cubic perovskite NbRbO3 by r2SCAN (remark: doubtful) -> hole effective mass m_h* harmonically averaged over directions 1.481 m0
AlBP2 (P-6m2) by LDA -> average volume per atom 14.5 A^3/atom
CoFeCTe (Pmn21) by PBEsol -> D(E) averaged from about 0.2 eV below to about 0.2 eV above E_F 0.578 states/eV per atom
SnSi4C5 (R3m) by PBEsol -> cell parameter a 3.176 angstrom, lattice parameter c 39.13 angstrom, density 4.243 g/cc, mean nearest-neighbor separation 1.898 angstrom
PdFe (R-3m) by PBE -> D(E) averaged from about 0.2 eV below to about 0.2 eV above E_F 0.911 states/eV per atom, ⟨v_F⟩ 3.727 10⁵ m/s, spin polarisation near the Fermi level -69.12 %, maximum local spin moment 2.918 Bohr magnetons; vs measured: PdFe (CuAuI type, P4/mmm): ordered moment = 2.85 μB (for Fe)
Ga3AlO6 (R3) by MACE-MPA-0+D3(BJ) (machine-learned potential) -> average volume per atom 9.5 A^3/atom
Zn3SeTe2 (P3m1) by PBE+D3 -> electron effective mass m* 0.08 m0
LuCsCl4 (P4_2/nmc) by PET-OMat-S+D3(BJ) (machine-learned potential) -> average volume per atom 38.9 A^3/atom